Computed values

When atomic F on the W(100) surface (1.2 F atoms/nm², most stable site) is calculated with rev-vdW-DF2 (remark: this method missed its lab check on pure metals), the E_ads(F) with μ_F = E(HF, g) − ½ E(H2, g), negative if exothermic is -1.76 eV.